At the DFT-HSE06 level, a Si vacancy near the interface of pseudomorphic Si0.75Ge0.25 on Si(001) (3.4 Å into the Si0.75Ge0.25 from interface 1) (remark: one site in one model; a metastable level; a nearby site is lower; a lower state of another sort isn't counted; this method missed its lab check) shows a thermodynamic charge transition level ε(0/-1) referenced to the Si0.75Ge0.25 valence band maximum of 0.62 eV and a thermodynamic charge transition level ε(-1/-2) referenced to the Si0.75Ge0.25 valence band maximum of 0.16 eV.
According to r²SCAN on r²SCAN+rVV10 geometries, a Cl atom (in Cl2HSi; bonded to Si; Cl-Si 2.04 Å) of reacted SiHCl3 (split into Cl2HSi (on O) and Cl (on Zn)) on (0001)-oriented wurtzite-phase ZnO, surface-hydroxylated to 5.6 bridging OH groups/nm² (coverage 0.92 per nm²) (remark: the slab has an unscreened polarization field; other products may be lower) has a ground-state Bader charge of Cl of -0.76 e, a q_Bader(Cl) with the core hole (hole charge included) of 0.03 e and an increase in the adsorbate's Bader electron population with the core hole (an overestimate of the charge transfer) of 0.17.
According to DFT-r2SCAN, an In atom (bonded to 5 O; 2.65 Å from the defect) at interstitial H (charge +1; as a hydroxyl; nearest metals Zn at 2.4 Å, In at 2.6 Å, In at 2.7 Å, In at 2.8 Å and Zn at 2.8 Å) in amorphous In-Zn mixed oxide with a molar In-to-Zn ratio of 5:1 (remark: not checked against measurements; a learned potential made the glass; without the cell's charged background, about 0.2 eV higher per unit of positive charge; with the core hole its sign may differ) has an initial-state contribution to the In 1s binding energy shift from the average over In atoms in the defect-free film of 0.35 eV and an initial-state indium 1s core-electron binding energy minus that of the same atom without the defect of -0.02 eV.
At the rev-vdW-DF2 level, the reaction HfH(NH2)CpCl2* → Hf(NH2)CpCl2* + H* on Hf/N-terminated HfN(100) (remark: this method puts whole depositions too far uphill) shows a reaction energy with each species adsorbed separately of 0.30 eV.
At the DFT-HSE06 level, C replacing O paired with Y replacing Al in corundum (Al2O3) (charge +3, spin 1/2, about C1 symmetry, nucleus: Y with 9 O at 2.01 to 3.01 Å and 1 C at 2.31 Å, part of the defect, 2.31 Å from the atom with the most spin) (remark: the isotropic part lacks core polarization) shows a ⁸⁹Y principal hyperfine coupling constant (smallest in magnitude) of -10.2 MHz, an intermediate-magnitude principal component of A(⁸⁹Y) of -11.1 MHz and an yttrium-89 principal hyperfine coupling of greatest magnitude of -18.6 MHz.
At the PBE0-D3(BJ)/SMD//B3LYP-D4 level, the aqueous-phase hydrolysis of the Ta-O linkage by water in the TaO(OH)2-OTaO(OH)2 cluster representing Ta2O5 (4 further explicit waters, in pure water, hydrolysis) (remark: this method missed its lab check; the change with temperature is unreliable; the metal has fewer neighbors than in many solids, so may react far more easily than its film; the metal may hold too few waters; ωB97M-V's barriers on metals are below measured ones; forms with a further bridge, which can be much lower, were left out) shows a log10 k (Eyring, per bond, k in s⁻¹, 80 °C, pure water) of 3.7 and a log10 k (Eyring, per bond, k in s⁻¹, 160 °C, pure water) of 5.3.
At the LAK on r²SCAN geometries level, an O atom (bonded to 2 Ga; 3.11 Å from the defect) at an O vacancy (charge +2; the missing O was bonded to 2 Ga; nearest metals Ga at 2.7 Å, Ga at 2.7 Å, Ga at 2.9 Å, Ga at 2.9 Å and Ga at 3.4 Å) in amorphous In-Ga mixed oxide with a molar In-to-Ga ratio of 1:5 (remark: such values missed their lab check; a learned potential made the glass; includes a lasting rearrangement of the glass) shows a nuclear quadrupole coupling constant C_Q of ¹⁷O of -5.84 MHz.
According to DFT-HSE06, Al replacing Si paired with O on the N site in Si2N2O (space group No. 36) (charge -1, spin 1/2, about C1 symmetry, nucleus: Al with 2 O at 1.71 to 1.74 Å and 2 N at 1.83 to 1.84 Å, part of the defect, 3.65 Å from the atom with the most spin) (remark: this charge is never the stable one; the sign means little, as η is near 1) has a ²⁷Al quadrupolar coupling constant of -2.94 MHz and an asymmetry of the EFG tensor of 0.97.
At the HSE06-D3(BJ)//r²SCAN+rVV10 level, the ligand transfer O* + GeF4 → O-GeF3* + F*, which hands F to a top Si atom (originally bonded to 4 O) on amorphous SiO2 with 1.4 free OH per nm² (1.45 nm² cell) (remark: not checked against measurements; a higher saddle may lie on the way; one patch of a glass that a learned potential made; the saddle covers only a later part of the step; the site is in a strained three-membered ring; the surface is metastable, as it has a lower form) shows a reaction barrier with respect to the adsorbed reactant of 0.55 eV, a transition state energy with respect to the separated reactants of 0.05 eV and an overall barrier (largest rise from any state to a later one) of 0.55 eV.
According to DFT-HSE06, Se replacing O in beta-Ga2O3 (space group No. 12) (on the O site with 4 Ga neighbours at a mean 2.01 Å, net spin 0 μB at charge +6 and 1 μB at charge +5) (remark: it has rearranged away from the named sites; one charge is never the lowest (negative U); an unsure charge correction; from an extrapolated curve; such values missed their lab check) has a reorganization energy in charge state +5, from the optimized geometry of charge state +6 of 2.07 eV and a Huang–Rhys factor S for relaxation in charge state +5 from the geometry of charge state +6 of 59.
According to HISS, interstitial hydrogen near the HfO2/Ge(001) heterointerface (3.9 Å into the Ge from interface 1, the upper (001) face of Ge against HfO2, bonded to 1 Ge at charge +1, bonded to 1 Ge at charge -1, Fermi level at the VBM of Ge, against H2 molecules) (remark: one site in one model; not checked against measurements) has a formation energy of the 0 charge state of 1.48 eV.
At the transition-state theory on r²SCAN+rVV10 level, one Ar atom in amorphous CaMgSi2O6 (at one cell's bottleneck, in a ring of 2 Ca, 3 Si and 5 O atoms, centred 1.09 Å from the nearest atom of the undisturbed glass, closest contact Ar to O 2.67 Å) (remark: not checked against measurements; a learned potential made the glass; bonds of the glass change; a lower path may be missing; uncertain by an order of magnitude or more; a real film may be far more permeable) shows a decadic logarithm of the gas permeability coefficient in mol·m⁻¹·s⁻¹·Pa⁻¹ for that cell at infinite dilution and 25 °C of -73.5, a decadic logarithm of the gas permeability coefficient in mol·m⁻¹·s⁻¹·Pa⁻¹ for that cell at infinite dilution and 200 °C of -51.6, a decadic logarithm of the gas permeability coefficient in mol·m⁻¹·s⁻¹·Pa⁻¹ for that cell at infinite dilution and 400 °C of -40.5 and a decadic logarithm of the gas permeability coefficient in mol·m⁻¹·s⁻¹·Pa⁻¹ for that cell at infinite dilution and 900 °C of -29.2.
According to PBEsol ΔSCF on r²SCAN+rVV10 geometries, a Cl atom (bonded to Si, and to Al of the surface; one of 2 alike) of intact adsorbed SiHCl3 on adsorbate-free Al (111) facet (coverage 0.91 per nm²) (remark: not checked against measurements; partly dissociated, with a bond stretched by over 18%; at best metastable, as a reacted form is lower) has a Cl 2p3/2 binding energy shift relative to Cl bonded to Si in gas-phase SiHCl3 (work function of the adsorbate-free surface added) of -3.70 eV.
According to optB88-vdW//rev-vdW-DF2, Ir(1,5-cyclooctadiene)* + O* → Ir(cyclo[CCH2CH2CHCHCH2CH2CH])* + OH* on the Ir(100) surface (cod: 1,5-cyclooctadiene) (remark: the same calculation in rev-vdW-DF2 missed its lab check) has an activation energy relative to the separately adsorbed reactants of 0.90 eV.
At the DFT-r2SCAN level, an In atom (bonded to 5 O; 2.67 Å from the defect) at interstitial H (charge -1; as H on metal; nearest metals In at 1.8 Å, In at 2.7 Å, Zn at 2.9 Å, In at 2.9 Å and Zn at 3.5 Å) in amorphous In-Zn oxide (In:Zn = 1:1) (remark: not checked against measurements; a learned potential made the glass; the structure isn't a minimum in HSE06; usually not the lowest form at this charge; without the cell's charged background, about 0.2 eV higher per unit of positive charge; with the core hole its sign may differ) shows an initial-state contribution to the In 1s binding energy shift from the average over In atoms in the defect-free film of 0.53 eV and an initial-state indium 1s core-electron binding energy minus that of the same atom without the defect of 0.05 eV.
According to DFT-HSE06, Ni on Mg's site in MgO (space group Fm-3m) (net spin 0 μB at charge +2 and 1 μB at charge +1) (remark: such values missed their lab check) has a reorganization energy in charge state +2, from the optimized geometry of charge state +1 of 1.31 eV, a Huang–Rhys factor S for relaxation in charge state +2 from the geometry of charge state +1 of 19, an effective phonon frequency ħΩ for charge state +2 in the +2/+1 configuration coordinate diagram of 62 meV, a reorganization energy in charge state +1, from the optimized geometry of charge state +2 of 1.43 eV, a Huang–Rhys factor S for relaxation in charge state +1 from the geometry of charge state +2 of 22 and an effective phonon frequency ħΩ for charge state +1 in the +2/+1 configuration coordinate diagram of 60 meV.
At the harmonic transition-state theory on r²SCAN+rVV10//rev-vdW-DF2 level, the reaction NiCp(NO)* → Ni(NO)* + (Cp)* on Ni-terminated δ-Ni2Si(100) (axes b < a < c) precovered with 13.4 Si per nm² (1.05 nm² cell) (remark: the same calculation in rev-vdW-DF2 missed its lab check on clean surfaces' barriers; the barrier may be too high, as the path starts above the reactants' lowest state; the surface itself rearranges; DFT didn't follow the whole path; may be too fast, as any rise to the separated fragments isn't counted) shows a log10 of the fraction of gas-phase collisions with the surface that lead to reaction at 300 °C of 0.0.
At the r²SCAN ΔSCF on r²SCAN+rVV10 geometries level, a C atom (in C12H14Hf; bonded to 3 C and Hf; C-C 1.41 to 1.49 Å, C-Hf 2.61 Å) of the adsorbed product of the step O-H* + O-Hf(MeCp)2(OMe)* → (O)2Hf(MeCp)2* + MeOH (earlier: Hf(MeCp)2Me(OMe) binds at O-H and loses Me as CH4) on hydroxylated (-111) surface of monoclinic HfO2 with 2.3 terminal and 2.3 bridging OH groups per nm² (coverage 0.76 per nm²) (remark: not checked against measurements; the product may have lower forms) shows a core-level C 1s binding-energy shift (relative to C bonded to 3 C and Hf in gaseous Hf(MeCp)2Me(OMe)) of 0.11 eV.
At the CCSD(T)//ωB97X-D3(BJ) level, the gas-phase dissociation AlMe2(NC4H8) → AlMe(NC4H8) + CH3 (ligand: pyrrolidino) (remark: not checked against measurements) shows a bond dissociation energy D_0 of 3.57 eV.
According to ωB97M-V//r²SCAN+rVV10, the reaction In* + 3 F* + Htfac(g) → In vacancy + InF2(tfac)(g) + HF(g) (tfac = trifluoroacetylacetonate) at a top In atom (originally bonded to 3 O and 3 F) on fluorinated bixbyite In2O3(111), with 3.4 F per nm² (1.78 nm² cell) (remark: r2SCAN+rVV10 missed its lab check on which materials etch) has an overall reaction energy, normalized per atom removed of 5.79 eV.
According to harmonic transition-state theory on r²SCAN+rVV10//rev-vdW-DF2, the reaction Si2H6* → SiH3SiH2* + H* on Ni/Si-terminated NiSi(111) with 1.9 dmap (1-dimethylamino-2-propoxide) per nm² preadsorbed (1.54 nm² cell, dmap: 1-dimethylamino-2-propoxide) (remark: the same calculation in rev-vdW-DF2 missed its lab check on clean surfaces' barriers; an adsorbed state may be short-lived; the layer has a lower arrangement that the search missed; the surface itself rearranges) has a log₁₀ of the forward rate constant kf (s⁻¹) at 200 °C of 12.8, a log₁₀ of the forward rate constant kf (s⁻¹) at 300 °C of 12.9 and a log₁₀ of the forward rate constant kf (s⁻¹) at 400 °C of 12.9.
At the level of a collision-limit estimate on ωB97M-V//PBE0-D3(BJ), the gas-phase reaction W(C6H6)2 → W(C6H6) + C6H6 (remark: not checked against measurements; a ground state's spin is unsure) shows a common logarithm of an upper bound on the high-pressure-limit rate constant in s⁻¹ at 200 °C of -23.3.
At the B2GP-PLYP-D3(BJ)//ωB97X-D3(BJ) level, the gas-phase dissociative electron attachment e⁻ + Zr(NHMe)(NMe2)3 → Zr(NHMe)(NMe2)2 + NMe2⁻ (remark: not checked against measurements) shows a thermochemical threshold Eth(0 K) of 3.37 eV.
At the optB86b-vdW on r²SCAN geometries level, the Ga interstitial in MoSi2 (space group No. 139) (remark: not checked against measurements; may not be converged with the cell's size; it pushes an atom of Si off its site) shows a heat of solution of Ga from bulk gallium of 5.26 eV.